DFT results

A sheet of W₂SeTe₃ was studied in N12 (remark: doubtful), where its work function φ equals 4.01 eV.
Within DFT-PBEsol, the (100) surface of SrScPt2Zn (I-4m2) (8.3 Å film) is found to have a work function φ of 3.43 eV.
The (110) surface of tetragonal BiZrHf (I4mm) (13.2-Å-thick slab) was studied in HISS, where its work function φ equals 3.85 eV.
As measured, Cu3Ge (ε1 (orthorhombic), Pmmn) has a work function of 4.47 eV (film, epitaxial on c-plane sapphire, twinned, average over surface, KPFM). Within DFT (LDA), the (100) surface of tetragonal copper germanide (Cu₃Ge) (I4/mmm) (14.7-Å-thick slab) is found to have a work function φ of 4.94 eV.